neutral Lu atom interacting with a neutral Re atom in vacuum, lowest electronic state obtained, classical binary collision, repulsive part of the potential only, energy in the centre-of-mass frame by scalar-relativistic CCSD(T) (remark: not checked against measurements; less sure, as one determinant describes the pair poorly) -> MTCS at 100 eV 4.97 Å², MTCS at 300 eV 3.40 Å²